Interstitial hydrogen in periclase (magnesia) (q = -1, defect density 1×10²⁰ cm⁻³, without phonon-carrier scattering) was studied in HSE06 (partly with r2SCAN force constants) + T-matrix and Boltzmann transport (remark: the same calculation in r2SCAN missed its lab check on dopants that give free carriers; the defect's scattering is probably a little low), where its average phonon-defect scattering rate at 2 THz equals 8.1 ns⁻¹, its average phonon-defect scattering rate at 3 THz equals 49 ns⁻¹, its average phonon-defect scattering rate at 4 THz equals 140 ns⁻¹, its average phonon-defect scattering rate at 6 THz equals 310 ns⁻¹, its average phonon-defect scattering rate at 8 THz equals 140 ns⁻¹ and its average phonon-defect scattering rate at 12 THz equals 150 ns⁻¹. A cadmium atom occupying a silicon lattice site in 3C-silicon carbide [F4̄3m, no. 216] (defect conc. 1E20/cm3, q = +1, 3 unpaired e⁻, excl. free-carrier scattering) was studied in PBEsol (partly with r2SCAN force constants) + T-matrix and Boltzmann transport (remark: the same calculation in r2SCAN missed its lab check on dopants that give free carriers; the defect's scattering is probably a little low; leaves out scattering by the defect's spin or reorientation; from a small supercell, whose images affect the defect strongly; sensitive to a small gap between the defect's levels), where its average phonon-defect scattering rate at 2 THz equals 1.8 ns⁻¹, its average phonon-defect scattering rate at 3 THz equals 43 ns⁻¹, its average phonon-defect scattering rate at 4 THz equals 530 ns⁻¹, its average phonon-defect scattering rate at 6 THz equals 57 ns⁻¹, its average phonon-defect scattering rate at 8 THz equals 100 ns⁻¹ and its average phonon-defect scattering rate at 12 THz equals 110 ns⁻¹. P on Ga's site in α-Ga2O3 [R-3c] (charge +2, no free-carrier scattering, 1e20 defects/cm³) was studied in HSE06 (partly with r2SCAN force constants) + T-matrix and Boltzmann transport (remark: the same calculation in r2SCAN missed its lab check on dopants that give free carriers; the defect's scattering is probably a little low), where its average phonon-defect scattering rate at 1.5 THz equals 0.96 ns⁻¹, its average phonon-defect scattering rate at 2 THz equals 4.1 ns⁻¹, its average phonon-defect scattering rate at 3 THz equals 57 ns⁻¹, its average phonon-defect scattering rate at 4 THz equals 81 ns⁻¹, its average phonon-defect scattering rate at 6 THz equals 86 ns⁻¹ and its average phonon-defect scattering rate at 8 THz equals 110 ns⁻¹. Mo on Ga's site in wurtzite GaN [P63mc] (charge +1, 2 unpaired electrons, no free-carrier scattering, 1e20 defects/cm³) was studied in HSE06 (partly with r2SCAN force constants) + T-matrix and Boltzmann transport (remark: the same calculation in r2SCAN missed its lab check on dopants that give free carriers; the defect's scattering is probably a little low; leaves out scattering by the defect's spin or reorientation; from a small supercell, whose images affect the defect strongly), where its average phonon-defect scattering rate at 1 THz equals 0.066 ns⁻¹, its average phonon-defect scattering rate at 1.5 THz equals 0.39 ns⁻¹, its average phonon-defect scattering rate at 2 THz equals 1.7 ns⁻¹, its average phonon-defect scattering rate at 3 THz equals 47 ns⁻¹, its average phonon-defect scattering rate at 4 THz equals 74 ns⁻¹ and its average phonon-defect scattering rate at 6 THz equals 31 ns⁻¹. Within HSE06 (partly with r2SCAN force constants) + T-matrix and Boltzmann transport, Be on Ge's site in diamond-cubic Ge [Fd-3m] (charge -2, no free-carrier scattering, 1e20 defects/cm³) (remark: the same calculation in r2SCAN missed its lab check on dopants that give free carriers; from a small supercell, whose images affect the defect strongly) is found to have an average phonon-defect scattering rate at 0.5 THz of 0.016 ns⁻¹, an average phonon-defect scattering rate at 1 THz of 0.27 ns⁻¹, an average phonon-defect scattering rate at 1.5 THz of 1.6 ns⁻¹, an average phonon-defect scattering rate at 2 THz of 8.2 ns⁻¹, an average phonon-defect scattering rate at 3 THz of 40 ns⁻¹ and an average phonon-defect scattering rate at 4 THz of 58 ns⁻¹. Within HSE06 (partly with r2SCAN force constants) + T-matrix and Boltzmann transport, a phosphorus atom occupying an aluminum lattice site in 2H-aluminum nitride (neutral point defects, number density 1·10²⁰ cm⁻³) (remark: the same calculation in r2SCAN missed its lab check) is found to have an average phonon-defect scattering rate at 2 THz of 2.8 ns⁻¹, an average phonon-defect scattering rate at 3 THz of 29 ns⁻¹, an average phonon-defect scattering rate at 4 THz of 240 ns⁻¹, an average phonon-defect scattering rate at 6 THz of 110 ns⁻¹, an average phonon-defect scattering rate at 8 THz of 120 ns⁻¹ and an average phonon-defect scattering rate at 12 THz of 120 ns⁻¹. Within HSE06 (partly with r2SCAN force constants) + T-matrix and Boltzmann transport, a titanium atom occupying a boron lattice site in cubic boron arsenide [F4̄3m, no. 216] (uncharged, 1 unpaired e⁻, titanium relaxed to a quasi-interstitial position beside the vacated site, 1E20 defects/cc) (remark: the same calculation in r2SCAN missed its lab check; leaves out scattering by the defect's spin or reorientation; rough, as its electronic state depends on the k-points) is found to have an average phonon-defect scattering rate at 1.5 THz of 2.6 ns⁻¹, an average phonon-defect scattering rate at 2 THz of 16 ns⁻¹, an average phonon-defect scattering rate at 3 THz of 190 ns⁻¹, an average phonon-defect scattering rate at 4 THz of 140 ns⁻¹, an average phonon-defect scattering rate at 6 THz of 150 ns⁻¹ and an average phonon-defect scattering rate at 8 THz of 120 ns⁻¹. Sulfur at a substitutional site in cubic carbon (C) [Fd3̄m, no. 227] (1 × 10²⁰ cm⁻³ defects in the +1 charge state, 1 unpaired electron each, excluding scattering by free carriers) was studied in PBEsol (partly with r2SCAN force constants) + T-matrix and Boltzmann transport (remark: the same calculation in r2SCAN missed its lab check on dopants that give free carriers; leaves out scattering by the defect's spin or reorientation; from a small supercell, whose images affect the defect strongly; the force constants are rough), where its average phonon-defect scattering rate at 4 THz equals 1.4 ns⁻¹, its average phonon-defect scattering rate at 6 THz equals 9.7 ns⁻¹, its average phonon-defect scattering rate at 8 THz equals 62 ns⁻¹, its average phonon-defect scattering rate at 12 THz equals 290 ns⁻¹, its average phonon-defect scattering rate at 16 THz equals 220 ns⁻¹ and its average phonon-defect scattering rate at 24 THz equals 120 ns⁻¹. Within r2SCAN + T-matrix and Boltzmann transport, B on As's site in zinc-blende AlAs [F-43m] (charge -2, no free-carrier scattering, 1e20 defects/cm³) (remark: this method missed its lab check on dopants that give free carriers; the defect's scattering is probably a little low) is found to have an average phonon-defect scattering rate at 0.5 THz of 0.014 ns⁻¹, an average phonon-defect scattering rate at 1 THz of 0.25 ns⁻¹, an average phonon-defect scattering rate at 1.5 THz of 1.3 ns⁻¹, an average phonon-defect scattering rate at 2 THz of 4.4 ns⁻¹, an average phonon-defect scattering rate at 3 THz of 38 ns⁻¹ and an average phonon-defect scattering rate at 4 THz of 75 ns⁻¹. Within r2SCAN + T-matrix and Boltzmann transport, interstitial hydrogen in zinc-blende gallium(III) arsenide [F4̄3m, no. 216] (q = -1, defect density 1×10²⁰ cm⁻³, without phonon-carrier scattering) (remark: this method missed its lab check on dopants that give free carriers; the defect's scattering is probably a little low) is found to have an average phonon-defect scattering rate at 0.5 THz of 0.042 ns⁻¹, an average phonon-defect scattering rate at 1 THz of 1.0 ns⁻¹, an average phonon-defect scattering rate at 1.5 THz of 33 ns⁻¹, an average phonon-defect scattering rate at 2 THz of 71 ns⁻¹, an average phonon-defect scattering rate at 3 THz of 41 ns⁻¹ and an average phonon-defect scattering rate at 4 THz of 89 ns⁻¹. A potassium atom occupying an indium lattice site in bixbyite indium(III) oxide [Ia3̄, no. 206] (In site with S₆ symmetry, charge state -2, free-carrier scattering neglected, defect concentration 1 × 10²⁰ cm⁻³) was studied in HSE06 (partly with r2SCAN force constants) + T-matrix and Boltzmann transport (remark: the same calculation in r2SCAN missed its lab check on dopants that give free carriers; the defect's scattering is probably a little low), where its average phonon-defect scattering rate at 0.5 THz equals 0.038 ns⁻¹, its average phonon-defect scattering rate at 1 THz equals 0.50 ns⁻¹, its average phonon-defect scattering rate at 1.5 THz equals 2.3 ns⁻¹, its average phonon-defect scattering rate at 2 THz equals 12 ns⁻¹, its average phonon-defect scattering rate at 3 THz equals 45 ns⁻¹ and its average phonon-defect scattering rate at 4 THz equals 37 ns⁻¹. Within PBEsol (partly with r2SCAN force constants) + T-matrix and Boltzmann transport, a hafnium atom occupying a zinc lattice site in rhombohedral indium gallium zinc oxide (ZnInGaO₄) [R3m, no. 160] (ordered approximant, net defect charge +2 e, 1×10²⁶ defects/m³, e-ph scattering omitted) (remark: the same calculation in r2SCAN missed its lab check on dopants that give free carriers; the defect's scattering is probably a little low; the real, disordered material conducts heat much less well) is found to have an average phonon-defect scattering rate at 0.5 THz of 0.032 ns⁻¹, an average phonon-defect scattering rate at 1 THz of 0.59 ns⁻¹, an average phonon-defect scattering rate at 1.5 THz of 4.0 ns⁻¹, an average phonon-defect scattering rate at 2 THz of 27 ns⁻¹, an average phonon-defect scattering rate at 3 THz of 62 ns⁻¹ and an average phonon-defect scattering rate at 4 THz of 54 ns⁻¹. Within PBEsol (partly with r2SCAN force constants) + T-matrix and Boltzmann transport, a phosphorus atom occupying a germanium lattice site in rutile germania (q = +1, defect density 1×10²⁰ cm⁻³, without phonon-carrier scattering) (remark: the same calculation in r2SCAN missed its lab check on dopants that give free carriers; the defect's scattering is probably a little low) is found to have an average phonon-defect scattering rate at 1.5 THz of 0.20 ns⁻¹, an average phonon-defect scattering rate at 2 THz of 0.63 ns⁻¹, an average phonon-defect scattering rate at 3 THz of 3.7 ns⁻¹, an average phonon-defect scattering rate at 4 THz of 17 ns⁻¹, an average phonon-defect scattering rate at 6 THz of 55 ns⁻¹ and an average phonon-defect scattering rate at 8 THz of 63 ns⁻¹. A germanium atom occupying an indium lattice site in zinc-blende indium(III) arsenide (q = +1, defect density 1×10²⁰ cm⁻³, without phonon-carrier scattering) was studied in r2SCAN + T-matrix and Boltzmann transport (remark: this method missed its lab check on dopants that give free carriers; the defect's scattering is probably a little low; the host's gap nearly or wholly closes in this functional), where its average phonon-defect scattering rate at 0.5 THz equals 0.028 ns⁻¹, its average phonon-defect scattering rate at 1 THz equals 0.99 ns⁻¹, its average phonon-defect scattering rate at 1.5 THz equals 18 ns⁻¹ and its average phonon-defect scattering rate at 2 THz equals 54 ns⁻¹. A zinc atom occupying a silicon lattice site in zinc-blende Ge₀.₅Si₀.₅ [F4̄3m, no. 216] (ordered approximant, net defect charge -2 e, 1×10²⁶ defects/m³, e-ph scattering omitted) was studied in PBEsol (partly with r2SCAN force constants) + T-matrix and Boltzmann transport (remark: the same calculation in r2SCAN missed its lab check on dopants that give free carriers; the real, disordered material conducts heat much less well), where its average phonon-defect scattering rate at 0.5 THz equals 0.017 ns⁻¹, its average phonon-defect scattering rate at 1 THz equals 0.34 ns⁻¹, its average phonon-defect scattering rate at 1.5 THz equals 3.3 ns⁻¹, its average phonon-defect scattering rate at 2 THz equals 110 ns⁻¹, its average phonon-defect scattering rate at 3 THz equals 70 ns⁻¹ and its average phonon-defect scattering rate at 4 THz equals 58 ns⁻¹. A sulfur atom occupying a phosphorus lattice site in zinc-blende boron phosphide [F4̄3m, no. 216] (q = +1, defect density 1×10²⁰ cm⁻³, without phonon-carrier scattering) was studied in PBEsol (partly with r2SCAN force constants) + T-matrix and Boltzmann transport (remark: the same calculation in r2SCAN missed its lab check on dopants that give free carriers), where its average phonon-defect scattering rate at 1.5 THz equals 0.0018 ns⁻¹, its average phonon-defect scattering rate at 2 THz equals 0.0055 ns⁻¹, its average phonon-defect scattering rate at 3 THz equals 0.028 ns⁻¹, its average phonon-defect scattering rate at 4 THz equals 0.085 ns⁻¹, its average phonon-defect scattering rate at 6 THz equals 0.65 ns⁻¹ and its average phonon-defect scattering rate at 8 THz equals 2.8 ns⁻¹. A fluorine atom occupying an oxygen lattice site in bromellite (beryllia) (q = +1, defect density 1×10²⁰ cm⁻³, without phonon-carrier scattering) was studied in r2SCAN + T-matrix and Boltzmann transport (remark: this method missed its lab check on dopants that give free carriers; the defect's scattering is probably a little low), where its average phonon-defect scattering rate at 3 THz equals 0.21 ns⁻¹, its average phonon-defect scattering rate at 4 THz equals 0.75 ns⁻¹, its average phonon-defect scattering rate at 6 THz equals 9.9 ns⁻¹, its average phonon-defect scattering rate at 8 THz equals 48 ns⁻¹, its average phonon-defect scattering rate at 12 THz equals 58 ns⁻¹ and its average phonon-defect scattering rate at 16 THz equals 46 ns⁻¹. Interstitial Zn in diamond cubic Si [Fd-3m] (neutral, 1e20 defects/cm³) was studied in PBEsol (partly with r2SCAN force constants) + T-matrix and Boltzmann transport (remark: the same calculation in r2SCAN missed its lab check; from a small supercell, whose images affect the defect strongly), where its average phonon-defect scattering rate at 1 THz equals 0.30 ns⁻¹, its average phonon-defect scattering rate at 1.5 THz equals 2.6 ns⁻¹, its average phonon-defect scattering rate at 2 THz equals 25 ns⁻¹, its average phonon-defect scattering rate at 3 THz equals 120 ns⁻¹, its average phonon-defect scattering rate at 4 THz equals 82 ns⁻¹ and its average phonon-defect scattering rate at 6 THz equals 100 ns⁻¹. A chlorine atom occupying a nitrogen lattice site in c-boron nitride (q = +2, defect density 1×10²⁰ cm⁻³, without phonon-carrier scattering) was studied in PBEsol (partly with r2SCAN force constants) + T-matrix and Boltzmann transport (remark: the same calculation in r2SCAN missed its lab check on dopants that give free carriers; the defect's scattering is probably a little low; from a small supercell, whose images affect the defect strongly), where its average phonon-defect scattering rate at 3 THz equals 0.11 ns⁻¹, its average phonon-defect scattering rate at 4 THz equals 0.39 ns⁻¹, its average phonon-defect scattering rate at 6 THz equals 2.6 ns⁻¹, its average phonon-defect scattering rate at 8 THz equals 15 ns⁻¹, its average phonon-defect scattering rate at 12 THz equals 210 ns⁻¹ and its average phonon-defect scattering rate at 16 THz equals 110 ns⁻¹. Within HSE06 (partly with r2SCAN force constants) + T-matrix and Boltzmann transport, an yttrium atom occupying a zinc lattice site in zincite (zinc(II) oxide) (q = +1, defect density 1×10²⁰ cm⁻³, without phonon-carrier scattering) (remark: the same calculation in r2SCAN missed its lab check on dopants that give free carriers; the defect's scattering is probably a little low) is found to have an average phonon-defect scattering rate at 1.5 THz of 33 ns⁻¹, an average phonon-defect scattering rate at 2 THz of 71 ns⁻¹, an average phonon-defect scattering rate at 3 THz of 44 ns⁻¹ and an average phonon-defect scattering rate at 4 THz of 26 ns⁻¹. A carbon atom occupying an aluminum lattice site in zinc-blende aluminium phosphide [F4̄3m, no. 216] (q = +1, defect density 1×10²⁰ cm⁻³, without phonon-carrier scattering) was studied in PBEsol (partly with r2SCAN force constants) + T-matrix and Boltzmann transport (remark: the same calculation in r2SCAN missed its lab check on dopants that give free carriers; the defect's scattering is probably a little low), where its average phonon-defect scattering rate at 1 THz equals 0.076 ns⁻¹, its average phonon-defect scattering rate at 1.5 THz equals 0.52 ns⁻¹, its average phonon-defect scattering rate at 2 THz equals 2.4 ns⁻¹, its average phonon-defect scattering rate at 3 THz equals 34 ns⁻¹, its average phonon-defect scattering rate at 4 THz equals 100 ns⁻¹ and its average phonon-defect scattering rate at 6 THz equals 140 ns⁻¹. Within HSE06 (partly with r2SCAN force constants) + T-matrix and Boltzmann transport, a tantalum atom occupying a gallium lattice site in zinc-blende gallium(III) phosphide (1×10^20 uncharged defects per cm³, each with 2 unpaired electrons) (remark: the same calculation in r2SCAN missed its lab check; leaves out scattering by the defect's spin or reorientation; from a small supercell, whose images affect the defect strongly) is found to have an average phonon-defect scattering rate at 0.5 THz of 0.032 ns⁻¹, an average phonon-defect scattering rate at 1 THz of 0.66 ns⁻¹, an average phonon-defect scattering rate at 1.5 THz of 5.9 ns⁻¹, an average phonon-defect scattering rate at 2 THz of 78 ns⁻¹ and an average phonon-defect scattering rate at 3 THz of 67 ns⁻¹. Within r2SCAN + T-matrix and Boltzmann transport, Si on Hf's site in monoclinic HfO2 [P21/c] (charge -2, no free-carrier scattering, 1e20 defects/cm³) (remark: this method missed its lab check on dopants that give free carriers; the defect's scattering is probably a little low; the host's anharmonic force constants fit less well than usual) is found to have an average phonon-defect scattering rate at 1.5 THz of 5.6 ns⁻¹, an average phonon-defect scattering rate at 2 THz of 19 ns⁻¹, an average phonon-defect scattering rate at 3 THz of 53 ns⁻¹, an average phonon-defect scattering rate at 4 THz of 77 ns⁻¹, an average phonon-defect scattering rate at 6 THz of 92 ns⁻¹ and an average phonon-defect scattering rate at 8 THz of 120 ns⁻¹. A magnesium atom occupying a zirconium lattice site in monoclinic zirconium dioxide (q = -2, defect density 1×10²⁰ cm⁻³, without phonon-carrier scattering) was studied in r2SCAN + T-matrix and Boltzmann transport (remark: this method missed its lab check on dopants that give free carriers; the defect's scattering is probably a little low; the host's anharmonic force constants fit less well than usual), where its average phonon-defect scattering rate at 1.5 THz equals 4.3 ns⁻¹, its average phonon-defect scattering rate at 2 THz equals 15 ns⁻¹, its average phonon-defect scattering rate at 3 THz equals 73 ns⁻¹, its average phonon-defect scattering rate at 4 THz equals 78 ns⁻¹, its average phonon-defect scattering rate at 6 THz equals 100 ns⁻¹ and its average phonon-defect scattering rate at 8 THz equals 97 ns⁻¹.